Calculated properties

According to transition-state theory on rev-vdW-DF2//r²SCAN+rVV10, the reaction [C2H3O2]* + MoO2Cl2 → Cl* + [C2H3O2]MoO2Cl at a full inhibitor layer of acetic acid (bound by AcOH + OH* → C2H3O2* + H2O; 3.4 per nm²), less one molecule per cell, on amorphous SiO₂ surface bearing 4.1 OH groups per nm² (1.45 nm² cell, gas at 10 Pa) (remark: not checked against measurements; one patch of a glass that a learned potential made; the slab has a lower form; with estimated vibrations) has a lg(r_net / s⁻¹) per site, competing pathways excluded, T = 250 °C of -8.5, a lg(r_net / s⁻¹) per site, competing pathways excluded, T = 400 °C of -6.7 and a lg(r_net / s⁻¹) per site, competing pathways excluded, T = 550 °C of -5.6. At the transition-state theory on ωB97M-V//r²SCAN+rVV10 level, the reaction [C4H11O3Si]* + Mo(CO)6 → [C4H11O3Si]Mo(CO)5* + CO at a full inhibitor layer of butyltrihydroxysilane (bound by Si(nBu)(OH)3 + NH2* → SiC4H11O3* + NH3; 3.4 per nm²) on NH₂/NH-terminated amorphous Si₃N₄ (4.3 NH₂/nm², 4.3 NH/nm²) (1.16 nm² cell, gas at 10 Pa) (remark: not checked against measurements; from a constrained structure, not a true saddle; its edge-sharing tetrahedra may be unusually reactive; one patch of a glass that a learned potential made; the separated products may be too high; the slab has a lower form; with estimated vibrations) shows a lg(r_net / s⁻¹) per site, competing pathways excluded, T = 150 °C of -13.4, a lg(r_net / s⁻¹) per site, competing pathways excluded, T = 250 °C of -10.9 and a lg(r_net / s⁻¹) per site, competing pathways excluded, T = 350 °C of -9.2.